formula, symmetry, case, observed, theory, computed band gap [eV]
Ga4AlNP4, R3m, -, -, PBEsol0, 1.54
tetragonal S4SnTi, "I-4m2, tetragonal", -, -, GGA-PBE, 0.47
AgCu3O2, R-3m, -, -, B3LYP, 2.23
3R-tungsten diselenide, -, at 2 GPa, "WSe2 (2H, P63/mmc) at ambient pressure: band gap = 1.2 eV (bulk, indirect)", GGA-PBEsol, 0.74